First-principles data

An H atom (neighbours Ga at 1.58 Å (which has 3 O), Zn at 1.78 Å (4 O); nearest O at 2.38 and 2.61 Å) at an O vacancy holding two H (charge +2; as one H on metal and a hydroxyl; the missing O was bonded to 2 Ga and 2 Zn; nearest metals Ga at 1.7 Å, Ga at 2.3 Å, Zn at 2.4 Å, Zn at 2.5 Å and Ga at 3.5 Å) in amorphous Ga-Zn oxide (Ga:Zn = 2:1) was studied in LAK on r2SCAN geometries (remark: such values missed their lab check, which had only other elements; a learned potential made the glass), where its quadrupolar coupling C_Q(²H) equals 0.096 MHz and its η$_Q$ equals 0.18.

Within HSE06 on r2SCAN geometries, an H atom (neighbours Ga at 1.58 Å (which has 4 O), Ga at 1.74 Å (4 O); nearest O at 2.38 and 2.39 Å) at an O vacancy holding one H (charge -1; as H on metal; the missing O was bonded to 3 Ga; nearest metals Ga at 1.6 Å, Ga at 1.8 Å, Ga at 2.5 Å, Ga at 3.4 Å and Ga at 3.6 Å) in amorphous In-Ga oxide (In:Ga = 1:5) (remark: such values missed their lab check, which had only other elements; a learned potential made the glass; metals trap two of the electrons, and in HSE06 such forms are almost never as stable as charge +1) is found to have a quadrupolar coupling C_Q(²H) of 0.116 MHz and a η$_Q$ of 0.04.

An H atom (neighbours In at 1.91 Å (which has 5 O), In at 1.98 Å (5 O); nearest O at 2.52 and 2.63 Å) at an O vacancy holding one H (charge -1; as H on metal; the missing O was bonded to 3 In; nearest metals In at 1.8 Å, In at 2.1 Å, In at 2.4 Å, In at 3.4 Å and In at 3.6 Å) in amorphous InZnO_x (In/Zn = 5/1) was studied in HSE06 on r2SCAN geometries (remark: such values missed their lab check, which had only other elements; a learned potential made the glass; it may ionize in a larger cell; metals trap two of the electrons, and in HSE06 such forms are almost never as stable as charge +1), where its quadrupolar coupling C_Q(²H) equals 0.057 MHz and its η$_Q$ equals 0.06.

Within HSE06 on r2SCAN geometries, an H atom (neighbours Zn at 1.62 Å (which has 3 O), Zn at 1.73 Å (3 O); nearest O at 2.59 and 2.76 Å) at an O vacancy holding one H (charge -1; as H on metal; the missing O was bonded to 1 Ga and 3 Zn; nearest metals Zn at 1.9 Å, Zn at 2.0 Å, Ga at 2.1 Å, Zn at 2.7 Å and Ga at 2.8 Å) in amorphous In-Ga-Zn oxide (In:Ga:Zn = 1:3:6) (remark: such values missed their lab check, which had only other elements; a learned potential made the glass; metals trap two of the electrons, and in HSE06 such forms are almost never as stable as charge +1) is found to have a quadrupolar coupling C_Q(²H) of 0.053 MHz and a η$_Q$ of 0.76.

An H atom (neighbours In at 1.93 Å (which has 5 O), In at 2.02 Å (4 O); nearest O at 2.63 and 2.63 Å) at an O vacancy holding two H (charge +2; as one H on metal and a hydroxyl; the missing O was bonded to 2 In and 2 Zn; nearest metals In at 2.1 Å, In at 2.1 Å, Zn at 2.2 Å, Zn at 2.5 Å and Ga at 3.4 Å) in amorphous InGaZnO4 (cooled at 3 K/ps) was studied in HSE06 on r2SCAN geometries (remark: such values missed their lab check, which had only other elements; a learned potential made the glass; the sign means little, as η is near 1), where its quadrupolar coupling C_Q(²H) equals 0.029 MHz and its η$_Q$ equals 0.93.

An H atom (neighbours Ga at 1.58 Å (which has 3 O), Ga at 2.12 Å (4 O); nearest O at 2.67 and 2.78 Å) at interstitial H (charge -1; as H on metal; nearest metals Ga at 1.6 Å, Ga at 2.1 Å, In at 3.1 Å, Ga at 3.3 Å and Ga at 3.4 Å) in amorphous In-Ga-Zn oxide (In:Ga:Zn = 1:4:1) was studied in HSE06 on r2SCAN geometries (remark: such values missed their lab check, which had only other elements; a learned potential made the glass; usually not the lowest form at this charge; includes a lasting rearrangement of the glass), where its quadrupolar coupling C_Q(²H) equals 0.073 MHz and its η$_Q$ equals 0.16.

An H atom (neighbours Ga at 1.54 Å (which has 3 O); nearest O at 2.56 and 2.58 Å) at interstitial H (charge -1; as H on metal; nearest metals Ga at 1.5 Å, Ga at 2.5 Å, Ga at 3.0 Å, Ga at 3.1 Å and Ga at 3.3 Å) in amorphous In-Ga oxide (In:Ga = 1:2) was studied in LAK on r2SCAN geometries (remark: such values missed their lab check, which had only other elements; a learned potential made the glass; usually not the lowest form at this charge), where its quadrupolar coupling C_Q(²H) equals 0.086 MHz and its η$_Q$ equals 0.03.

An H atom (of a hydroxyl; nearest O at 0.990 and 1.58 Å; its O has Zn at 1.96 Å (which has 4 O), In at 2.12 Å (6 O)) at interstitial H (charge -1; as a hydroxyl; nearest metals In at 2.5 Å, Zn at 2.5 Å, In at 2.6 Å, In at 2.7 Å and In at 3.0 Å) in amorphous InZnO_x (In/Zn = 2/1) was studied in HSE06 on r2SCAN geometries (remark: such values missed their lab check, which had only other elements; a learned potential made the glass; it may ionize in a larger cell; metals trap two of the electrons, and in HSE06 such forms are almost never as stable as charge +1), where its quadrupolar coupling C_Q(²H) equals 0.209 MHz and its η$_Q$ equals 0.05.

An H atom (neighbours In at 1.88 Å (which has 4 O), In at 2.04 Å (5 O); nearest O at 2.52 and 2.69 Å) at an O vacancy holding two H (charge +2; as one H on metal and a hydroxyl; the missing O was bonded to 3 In; nearest metals In at 2.2 Å, In at 2.3 Å, In at 2.4 Å, In at 3.2 Å and In at 3.2 Å) in amorphous In2O3 was studied in LAK on r2SCAN geometries (remark: such values missed their lab check, which had only other elements; a learned potential made the glass), where its quadrupolar coupling C_Q(²H) equals 0.048 MHz and its η$_Q$ equals 0.31.

An H atom (of a hydroxyl; nearest O at 0.974 and 2.01 Å; its O has Ga at 1.92 Å (which has 4 O), Ga at 2.17 Å (5 O)) at interstitial H (charge -1; as a hydroxyl; nearest metals Ga at 2.5 Å, Ga at 2.8 Å, Ga at 2.8 Å, Ga at 2.8 Å and Zn at 3.2 Å) in amorphous GaZnO_x (Ga/Zn = 5/1) was studied in HSE06 on r2SCAN geometries (remark: such values missed their lab check, which had only other elements; a learned potential made the glass; metals trap two of the electrons), where its quadrupolar coupling C_Q(²H) equals 0.268 MHz and its η$_Q$ equals 0.08.

Within LAK on r2SCAN geometries, an H atom (of a hydroxyl; nearest O at 0.975 and 2.15 Å; its O has Ga at 1.86 Å (which has 4 O), Zn at 2.00 Å (4 O)) at interstitial H (charge +1; as a hydroxyl; nearest metals Ga at 2.4 Å, Zn at 2.4 Å, Ga at 2.9 Å, Zn at 3.0 Å and In at 3.3 Å) in amorphous In-Ga-Zn oxide (In:Ga:Zn = 2:1:2) (remark: such values missed their lab check, which had only other elements; a learned potential made the glass) is found to have a quadrupolar coupling C_Q(²H) of 0.269 MHz and a η$_Q$ of 0.07.

Within LAK on r2SCAN geometries, an H atom (of a hydroxyl; nearest O at 0.977 and 1.74 Å; its O has Ga at 1.93 Å (which has 5 O), In at 2.14 Å (6 O)) at interstitial H (charge -1; as a hydroxyl; nearest metals In at 2.6 Å, Ga at 2.6 Å, In at 2.7 Å, Ga at 2.8 Å and In at 2.8 Å) in amorphous InGaZnO_x (In/Ga/Zn molar ratio 2/3/1) (remark: such values missed their lab check, which had only other elements; a learned potential made the glass; metals trap two of the electrons, and in HSE06 such forms are almost never as stable as charge +1; includes a lasting rearrangement of the glass) is found to have a quadrupolar coupling C_Q(²H) of 0.244 MHz and a η$_Q$ of 0.04.

An H atom (neighbours In at 1.84 Å (which has 4 O), In at 1.95 Å (5 O); nearest O at 2.53 and 2.68 Å) at an O vacancy holding one H (charge -1; as H on metal; the missing O was bonded to 4 In; nearest metals In at 1.9 Å, In at 2.1 Å, In at 2.4 Å, In at 2.9 Å and Ga at 3.5 Å) in amorphous InGaZnO_x (In/Ga/Zn molar ratio 3/2/1) was studied in LAK on r2SCAN geometries (remark: such values missed their lab check, which had only other elements; a learned potential made the glass; it may ionize in a larger cell; metals trap two of the electrons, and in HSE06 such forms are almost never as stable as charge +1), where its quadrupolar coupling C_Q(²H) equals 0.059 MHz and its η$_Q$ equals 0.20.